First-principles data

With DFT-r2SCAN, we obtain for Pd3Cu2Au4 [C2/m, monoclinic] an electric field gradient Vzz at Cu of 0.82 ×10²¹ V/m², an asymmetry parameter η of the Cu EFG tensor of 0.07, an absolute value of the nuclear quadrupole coupling constant of copper of 4.38 MHz and a highest NQR transition frequency for Cu of 2.19 MHz.